Formula; Space group; System; Theory; Result
TaSi2C3; I-4m2; -; DFT-PBEsol; "ρλ perpendicular to the c-axis 13.14 10⁻¹⁶ Ω m²; ρλ product along [001] 32.26 10⁻¹⁶ Ω m²; Poisson's ratio νH in the Hill approximation 0.330; longitudinal sound velocity vl (polycrystalline) 6.994 km/s; isotropic aggregate VS 3.521 km/s; elastic Debye temperature θD 519.7 K"
ScYPt2; P4/mmm, no. 123; -; DFT (r2SCAN); "ρλ perpendicular to the c-axis 8.946 10⁻¹⁶ Ω m²; ρλ product along [001] 8.970 10⁻¹⁶ Ω m²"
ScLa; P-6m2; -; DFT-PBEsol; "ρλ perpendicular to the c-axis 13.38 10⁻¹⁶ Ω m²; ρλ product along [001] 8.722 10⁻¹⁶ Ω m²"
YTiB4; P6/mmm, no. 191; -; DFT-PBEsol; "ρλ perpendicular to the c-axis 10.11 10⁻¹⁶ Ω m²; ρλ product along [001] 14.86 10⁻¹⁶ Ω m²; Poisson's ratio νH in the Hill approximation 0.122; longitudinal sound velocity vl (polycrystalline) 9.961 km/s; isotropic aggregate VS 6.535 km/s; elastic Debye temperature θD 991.0 K"
NbAuAl; P-6m2, no. 187; using the HfAuAl cell parameters; DFT (r2SCAN); "ρλ perpendicular to the c-axis 25.59 10⁻¹⁶ Ω m²; ρλ product along [001] 17.08 10⁻¹⁶ Ω m²"
AlNiP; I4/mmm, no. 139; -; DFT-PBEsol; "ρλ perpendicular to the c-axis 10.49 10⁻¹⁶ Ω m²; ρλ product along [001] 13.72 10⁻¹⁶ Ω m²; Poisson's ratio νH in the Hill approximation 0.409"
TiN; -; under biaxial strain of +0.5% in the (001) plane; DFT (LDA); "ρλ perpendicular to the c-axis 5.952 10⁻¹⁶ Ω m²; ρλ product along [001] 5.862 10⁻¹⁶ Ω m²; strain energy Es 1.003 meV per atom; ⟨σ∥⟩ (tension positive) 3.811 GPa"
Ru5Pt; P-6m2, no. 187; -; DFT-PBEsol; "ρλ perpendicular to the c-axis 4.824 10⁻¹⁶ Ω m²; ρλ product along [001] 7.881 10⁻¹⁶ Ω m²; Poisson's ratio νH in the Hill approximation 0.281; longitudinal sound velocity vl (polycrystalline) 6.274 km/s; isotropic aggregate VS 3.462 km/s; elastic Debye temperature θD 480.9 K"